{"compound": "Zn3MnS4", "space_group": "P3m1", "method": "r2SCAN+rVV10", "lowest zone-center optical phonon frequency [cm^-1]": 51}
{"compound": "SrBi3 intermetallic", "space_group": "Pm-3m, #221", "method": "DFT-r2SCAN", "cell volume per atom [A^3/atom]": 32.2}
{"compound": "HfCuGa intermetallic", "space_group": "P63/mmc, #194", "method": "PBEsol, harmonic", "lowest non-acoustic phonon frequency at Γ using the PBEsol functional (negative values denote imaginary modes) [cm^-1]": -106, "highest Γ-point phonon frequency without LO-TO splitting (PBEsol) [cm^-1]": 259, "lowest cell-doubling zone-boundary phonon frequency from PBEsol (imaginary frequencies given as negative) [cm^-1]": -58, "largest imaginary phonon frequency from PBEsol (shown as negative, 0 if none) [cm^-1]": -106, "ω_max (PBEsol phonons) [cm^-1]": 268}
{"compound": "BaGdCo2O5 (barium gadolinium cobalt oxide)", "space_group": "P4/mmm, #123", "method": "DFT-r2SCAN", "largest atomic magnetic moment [Bohr magnetons]": 6.89, "magnetization [T]": 0.00, "spin polarization ratio at the Fermi energy (absolute value) [%]": 0.00, "magnetic energy difference ΔE = E_other − E_FM (lowest-energy other order) [meV per magnetic atom]": -136}
{"compound": "Ti2CN", "space_group": "R-3m, #166", "method": "linear response in LDA", "largest Stoner product": 0.38}
{"compound": "In2GeS", "space_group": "Cmcm, #63", "method": "r2SCAN+rVV10", "bulk elastic modulus [GPa]": 44}
{"compound": "LiAg3O2 (lithium silver oxide)", "space_group": "Ibam, #72", "method": "DFT-r2SCAN", "calculated density [g/cm³]": 7.18, "E_compound − E_competing phases [meV per atom]": -26, "cohesive energy of the solid [eV/atom]": 3.31, "experiment": "density 7.04 g/cm³"}
{"compound": "ZnN6", "space_group": "C2, #5", "method": "r2SCAN with independent particles and HSE06's gap, where absorption reaches 1 per μm", "remark": "by direct transitions alone, 0.26 eV above the indirect gap", "absorption onset (α = 1 μm⁻¹) [eV]": 5.25}
{"compound": "HgBeS2 (mercury beryllium sulfide)", "space_group": "I-42d, #122", "method": "DFT-r2SCAN", "calculated density [g/cm³]": 5.92, "E_compound − E_competing phases [meV per atom]": 45, "cohesive energy of the solid [eV/atom]": 3.23}
{"compound": "Ti2La2O7 pyrochlore", "method": "DFT-r2SCAN", "r2SCAN-calculated ε_inf": 5.59}
{"compound": "Ca2GaGe (calcium gallium germanide)", "space_group": "Amm2, #38", "method": "r2SCAN, from the Fermi surface", "directionally averaged Drude plasma energy [eV]": 2.61}
{"compound": "olivine-type Mg2GeS4", "method": "r2SCAN+rVV10", "cell volume per atom [A^3/atom]": 20.3}
{"compound": "Ag2MoO4 (silver molybdenum oxide)", "space_group": "Fd-3m, #227", "system": "(210) face", "method": "DFT-r2SCAN", "surface energy [J m-2]": 0.48}
{"compound": "HgSnS (mercury tin sulfide)", "space_group": "Pmn21, #31", "method": "DFT-HSE06", "ΔH_f [eV/atom]": -0.27}
{"compound": "NaInSe2", "space_group": "Fd-3m", "method": "r2SCAN+rVV10", "ΔH_f [eV/atom]": -1.00}
{"compound": "AgAuSe2 (silver gold selenide)", "space_group": "P21/c, #14", "method": "DFT-r2SCAN", "ΔH_f [eV/atom]": -0.12}
{"compound": "ScTi2N3", "space_group": "Immm", "method": "DFT-r2SCAN", "calculated density [g/cm³]": 5.05, "E_compound − E_competing phases [meV per atom]": 18, "cohesive energy of the solid [eV/atom]": 6.63, "N(E_F) [per eV per atom]": 0.34}
{"compound": "Mg2C", "space_group": "Fm-3m", "system": "temperature: 300", "method": "Boltzmann equation in the hybrid HSE06", "HSE06-BTE ⟨κ_l⟩ at 300 K [W/(m K)]": 31.49, "κ_L along the lowest-κ direction at 300 K (HSE06, BTE) [W/(m K)]": 31.49, "lattice thermal conductivity anisotropy ratio κ_max/κ_min at 300 K (BTE, HSE06)": 1.00, "mean relative phonon linewidth at 300 K (BTE, HSE06) [%]": 2.63}
{"compound": "stannite SnMgCu2S4", "method": "DFT-HSE06", "N_v*K* (electrons, HSE06)": 0.9, "HSE06 electron effective mass along the lightest direction [m_e]": 0.23, "largest principal electron effective mass (HSE06) [m_e]": 0.24, "minimum vertical separation between the two lowest conduction bands near the CBM (HSE06) [eV]": 1.45, "assured electron Fermi-surface complexity factor N_v*K* at the HSE06 level": 0.9, "assured m*_DOS,e (HSE06) [m_e]": 0.22}
{"compound": "MoAs", "space_group": "P-6m2", "method": "DFT-r2SCAN", "calculated density [g/cm³]": 8.79, "E_compound − E_competing phases [meV per atom]": 38, "cohesive energy of the solid [eV/atom]": 4.52, "N(E_F) [per eV per atom]": 0.42}
{"compound": "perovskite ZrCaS3", "space_group": "Pnma, #62", "method": "DFT-r2SCAN", "bulk elastic modulus [GPa]": 75}
{"compound": "Ba2ZnAs2 (barium zinc arsenide)", "space_group": "Ibam, #72", "system": "(010) face", "method": "DFT-r2SCAN", "surface energy [J m-2]": 0.36}
{"compound": "ZnSnSb2 (zinc tin antimonide)", "space_group": "I-42d, #122", "system": "(112) face", "method": "DFT-r2SCAN", "remark": "may be polar", "surface energy [J m-2]": 0.57}
{"compound": "Ti6Si2B", "space_group": "P-62m, #189", "method": "DFT-PBEsol", "electrical resistivity of a square nanowire 8 nm wide at 300 K [μΩ cm]": 19.6}